We ran DFT (r2SCAN) on rhombohedral Ag$_4$SrP$_2$ [#166] and found that its crystal density is 6.938 g cm⁻³, its average nearest-neighbor distance is 2.693 angstrom, its unit-cell parameter a is 4.474 angstrom, its lattice constant c is 24.07 angstrom and its average distance from the Ag site to the atoms in its nearest-neighbour shell is 2.821 angstrom.